Calculated properties

Y4SiSe3 (I4/mmm, #139), neutral missing Se atom (v_Se) (site 2 of 2), 32-atom cell
functional: r²SCAN+SOC
density of states within about 0.4 eV of the Fermi level: 0.357 states/eV per atom

Ti5Ge3 (P-31m)
functional: optB88-vdW
density of states within about 0.4 eV of the Fermi level: 0.785 states/eV per atom

In5AlN5As (P1, #1), substitutional Zn impurity at the In site (Zn_In) (site 3 of 5), 1 in 10
functional: SG4
density of states within about 0.4 eV of the Fermi level: 0.058 states/eV per atom

Nb3Ir (Pm-3n, #223)
functional: r2SCAN
density of states within about 0.4 eV of the Fermi level: 0.690 states/eV per atom

ZrP (R3m, #160), substitutional S impurity at the P site (S_P) (site 2 of 2), 1 in 14
functional: r2SCAN
density of states within about 0.4 eV of the Fermi level: 0.309 states/eV per atom

ZrTiTe4 (P2/m, #10), substitutional Mo impurity at the Zr site (Mo_Zr), 1 in 4
functional: r²SCAN+SOC
density of states within about 0.4 eV of the Fermi level: 0.358 states/eV per atom
net spin moment of the cell: 2.792 μB
largest spin moment on one atom: 2.042 μB
largest orbital moment on one atom, in size: 0.019 μB

YFe4As2 (P4_2/mnm, #136), substitutional Ge impurity at the As site (Ge_As), 1 in 8
functional: LDA
density of states within about 0.4 eV of the Fermi level: 1.196 states/eV per atom
spin polarisation near the Fermi level: -24.88 %
largest spin moment on one atom: 1.817 μB

RuRh4Pt7 (P-3m1, #164), substitutional Pd impurity at the Rh site (Pd_Rh) (site 1 of 2), 6.25% Pd
functional: PBEsol
density of states within about 0.4 eV of the Fermi level: 1.501 states/eV per atom

Ru3Ir2Cu2Al3 (P-1), neutral Ru-on-Ir antisite, 30-atom cell
functional: r²SCAN+SOC
density of states within about 0.4 eV of the Fermi level: 0.867 states/eV per atom

SrMg2AuGa (I4mm, #107), substitutional Zn impurity at the Mg site (Zn_Mg), 1 in 10
functional: r2SCAN
density of states within about 0.4 eV of the Fermi level: 0.537 states/eV per atom

Zr2Fe3Ni (R-3m)
functional: PBEsol
remark: not the ground state
density of states within about 0.4 eV of the Fermi level: 1.131 states/eV per atom
spin polarisation near the Fermi level: -11.08 %
largest spin moment on one atom: 1.263 μB

La6Ge2AsTe3 (P-1, #2)
functional: r2SCAN
density of states within about 0.4 eV of the Fermi level: 0.263 states/eV per atom

TaW2 (I4/mmm)
functional: HSE06
density of states within about 0.4 eV of the Fermi level: 0.381 states/eV per atom

LaCu3Ge2 (P6_3/mmc, #194)
functional: LDA
density of states within about 0.4 eV of the Fermi level: 0.378 states/eV per atom

AgCu2 (C2/m, #12)
functional: vdW-DF3-opt2
density of states within about 0.4 eV of the Fermi level: 0.296 states/eV per atom

La3Pt9AlB2 (P-3m1, #164)
functional: PBEsol
density of states within about 0.4 eV of the Fermi level: 0.316 states/eV per atom

MoCuAl4 (I4/mmm, #139)
functional: LDA
density of states within about 0.4 eV of the Fermi level: 0.175 states/eV per atom

HfSnSe2Te2 (P3m1, #156)
functional: LAK
density of states within about 0.4 eV of the Fermi level: 0.128 states/eV per atom

MoW7N8 (Imm2)
functional: HSE06
density of states within about 0.4 eV of the Fermi level: 0.255 states/eV per atom

MgCu4Bi (F-43m), Mn substituting for Cu, 1 in 16
functional: BLYP
remark: doubtful
density of states within about 0.4 eV of the Fermi level: 0.361 states/eV per atom

Hf3Ti5N8 (R-3m, #166), substitutional O impurity at the N site (O_N) (site 3 of 4), 12.5% O
functional: PBEsol
density of states within about 0.4 eV of the Fermi level: 0.396 states/eV per atom

Ni3Au2CuSn2 (Pm), neutral Au vacancy (next to 2 Au, 6 Ni and 4 Sn), 32-atom cell
functional: optB88-vdW
density of states within about 0.4 eV of the Fermi level: 0.587 states/eV per atom

ScMo2Al2In2 (Imm2, #44)
functional: HSE06
density of states within about 0.4 eV of the Fermi level: 0.394 states/eV per atom
shear modulus (Hill average): 74.19 GPa
Young's modulus (Hill average): 188.1 GPa
highest zone-centre vibration of the computed cell: 340.9 cm⁻¹
energy of mixing from ScMo2Al4 and ScMo2In4 in the I4/mmm structure: 42.93 meV/atom
Poisson's ratio (Hill average): 0.268

Zr6MnAu (Cmmm)
functional: r2SCAN
density of states within about 0.4 eV of the Fermi level: 0.974 states/eV per atom

Y5AgZn2 (Fmmm), Lu substituting for Y (15-fold site), 1 in 20
functional: PBEsol
density of states within about 0.4 eV of the Fermi level: 1.136 states/eV per atom

FeCo2Ni2 (I4mm, #107)
functional: PBEsol
density of states within about 0.4 eV of the Fermi level: 1.127 states/eV per atom
spin polarisation near the Fermi level: -41.88 %
largest spin moment on one atom: 2.511 μB

SnSi5C3Ge3 (Pmm2, #25)
functional: LDA
density of states within about 0.4 eV of the Fermi level: 0.101 states/eV per atom

Ba5Ga2Al3Sn (P-6m2, #187), substitutional Cd impurity at the Ga site (Cd_Ga), 25% Cd
functional: r²SCAN+SOC
density of states within about 0.4 eV of the Fermi level: 0.369 states/eV per atom

Ag5Sn (R32, #155)
functional: PBEsol
density of states within about 0.4 eV of the Fermi level: 0.271 states/eV per atom

AgInGa2 (P4/mmm, #123)
functional: r²SCAN+D3(BJ)
density of states within about 0.4 eV of the Fermi level: 0.349 states/eV per atom

ZrMo2N3 (P6_3/mcm, #193), substitutional W impurity at the Mo site (W_Mo), 1 in 12
functional: r²SCAN+D3(BJ)
density of states within about 0.4 eV of the Fermi level: 0.440 states/eV per atom

Y3Ag2Al (P-3m1, #164), neutral antisite Al on the Y sublattice (Al_Y) (next to 5 Ag, 3 Al and 6 Y), 36-atom cell
functional: r2SCAN
density of states within about 0.4 eV of the Fermi level: 0.671 states/eV per atom